Calculated properties

- MoNiSi (molybdenum nickel silicide) [Pnma], (100) face, 11.9 Å thick layer: SOGGA density of electronic states g(E) within roughly 0.2 eV on either side of the Fermi level 0.674 states/eV per atom
- Sr2PtZn [P21/m], (010) surface, 8.8 Å film: vdW-DF2 density of electronic states g(E) within roughly 0.2 eV on either side of the Fermi level 0.478 states/eV per atom
- TaWC2 [P-6m2]: GGA-PBEsol density of electronic states g(E) within roughly 0.2 eV on either side of the Fermi level 0.424 states/eV per atom
- WCo2Al [P4/mmm]: r²SCAN density of electronic states g(E) within roughly 0.2 eV on either side of the Fermi level 0.371 states/eV per atom, Fermi velocity averaged over the Fermi surface 4.582 10⁵ m/s
- Sc₂NiAl₄Si₂ (scandium nickel aluminum silicide), film, in (001) orientation,, thickness ≈ 9 Å, indices referred to the ordered cell, Hf substituted for the outermost Sc: TM density of electronic states g(E) within roughly 0.2 eV on either side of the Fermi level 0.477 states/eV per atom
- Hf₆AgSb₂ (hafnium silver antimonide), film, in (10-10) orientation,, thickness ≈ 13 Å, indices referred to the ordered cell, Zr substituted for the outermost Hf: HSEsol density of electronic states g(E) within roughly 0.2 eV on either side of the Fermi level 0.643 states/eV per atom
- Ca3Pd2Ag [P4/mmm]: optB86b-vdW density of electronic states g(E) within roughly 0.2 eV on either side of the Fermi level 0.367 states/eV per atom
- Ca₅Ag₄Zn intermetallic [P4/mmm], (101) face, 3.6 Å thick layer: BEEF-vdW density of electronic states g(E) within roughly 0.2 eV on either side of the Fermi level 0.687 states/eV per atom
- NiCu₅Al₄ intermetallic [Cm]: N12 density of electronic states g(E) within roughly 0.2 eV on either side of the Fermi level 0.292 states/eV per atom
- PdCu₂Al intermetallic [F-43m], (110) face, 8.3 Å thick layer: r²SCAN (remark: doubtful) density of electronic states g(E) within roughly 0.2 eV on either side of the Fermi level 0.281 states/eV per atom
- AlCu intermetallic, film, in (010) orientation,, thickness ≈ 8 Å, indices referred to the ordered cell, Ti substituted for the outermost Al: HSE density of electronic states g(E) within roughly 0.2 eV on either side of the Fermi level 0.434 states/eV per atom
- CaZrP2 [R3m]: DFT-LDA density of electronic states g(E) within roughly 0.2 eV on either side of the Fermi level 0.208 states/eV per atom, Fermi velocity averaged over the Fermi surface 5.004 10⁵ m/s
- AgCuAl intermetallic [P2₁/m], (010) face, 6.6 Å thick layer: GGA-PBEsol (remark: doubtful) density of electronic states g(E) within roughly 0.2 eV on either side of the Fermi level 0.396 states/eV per atom
- NbPd₂ intermetallic [Immm], (010) face, 5.9 Å thick layer: TASK density of electronic states g(E) within roughly 0.2 eV on either side of the Fermi level 0.970 states/eV per atom
- Mg4Ag5Bi [P4/mmm], (110) surface, 4.8 Å film: GGA-PBEsol (remark: doubtful) density of electronic states g(E) within roughly 0.2 eV on either side of the Fermi level 0.409 states/eV per atom
- MoIr₂ intermetallic [Pnma], (100) face, 4.8 Å thick layer: HSE density of electronic states g(E) within roughly 0.2 eV on either side of the Fermi level 0.678 states/eV per atom
- Ir4InSe8 [F-43m], (001) surface, 15.9 Å film: HSE density of electronic states g(E) within roughly 0.2 eV on either side of the Fermi level 0.386 states/eV per atom
- Al₂GaHf₃NiPd₂, film, in (010) orientation,, approximately 12 Å in thickness, {10-10}-oriented in the parent hexagonal frame, platinum in place of the outermost palladium: r²SCAN density of electronic states g(E) within roughly 0.2 eV on either side of the Fermi level 0.500 states/eV per atom
- ZrRhCuIn intermetallic [F-43m], (110) face, 9.1 Å thick layer: r²SCAN density of electronic states g(E) within roughly 0.2 eV on either side of the Fermi level 0.650 states/eV per atom
- FeIr₃Zn₂ intermetallic [Cmmm], (010) face, 12.7 Å thick layer: GGA-PBEsol density of electronic states g(E) within roughly 0.2 eV on either side of the Fermi level 0.788 states/eV per atom, electron spin polarization in an energy window around EF 13.91 %, largest on-site spin moment 2.979 μ_B
- Y₂PtTe (yttrium platinum telluride) [R3m], (11-20) face, 12.4 Å thick layer: DFT-LDA density of electronic states g(E) within roughly 0.2 eV on either side of the Fermi level 0.390 states/eV per atom
- ScRuNiSi₂ (scandium ruthenium nickel silicide) [I-4m2]: optPBE-vdW density of electronic states g(E) within roughly 0.2 eV on either side of the Fermi level 0.489 states/eV per atom
- Ti₃Ru₃Ni₂Al₂ intermetallic [Amm2], (010) face, 6.2 Å thick layer: GGA-PBEsol density of electronic states g(E) within roughly 0.2 eV on either side of the Fermi level 0.774 states/eV per atom
- Ir₂In₃ intermetallic [P-3m1]: r2SCAN+SOC density of electronic states g(E) within roughly 0.2 eV on either side of the Fermi level 0.588 states/eV per atom